At the r2SCAN level, B2 CuTi shows a Debye temperature (elastic) of 375.1 K. Measurements on Cu0.5Ti0.5 (alloy, amorphous) find a Debye temperature of 326 K (calorimetric, melt-spun ribbon, from low-temperature T^3 term, pulse calorimetry).